Computed values

B3LYP gives Cs$_{2}$SnI$_{3}$Cl$_{3}$ [No. 42] a calculated band gap of 2.0 eV.
PBEsol gives EuZn$_{2}$PAs [No. 156] a calculated band gap of 0.0 eV.
HSE06@PBE predicts that a two-dimensional (2D) nanosheet of InGaSe$_{2}$ [No. 160] (2-layer stack) has a calculated band gap of 1.6 eV.
WC gives MgCdZn$_{2}$O$_{4}$ (010) [No. 38] (film 3.9 angstroms in thickness) a calculated band gap of 0.0 eV.